First-principles data

Within RPBE, an isolated Al atom adsorbed at the B-type ledge of Hf(0001) (triangular microfacet geometry) (remark: the same calculation in r2SCAN+rVV10 missed its lab check on barriers; the program warned about an electronic state) is found to have a barrier for descending the step by a hop, from its upper edge of 0.924 eV and a barrier for descending the step by exchange, from its upper edge of 0.213 eV. Within RPBE, a single adatom of Ti at a step of type A (square microfacet) on Zr(0001) (remark: the same calculation in r2SCAN+rVV10 missed its lab check on barriers; functionals disagree on its spin; the slab's magnetism may be an artefact) is found to have a barrier for descending the step by a hop, from its upper edge of 0.547 eV and a barrier for descending the step by exchange, from its upper edge of 0.383 eV.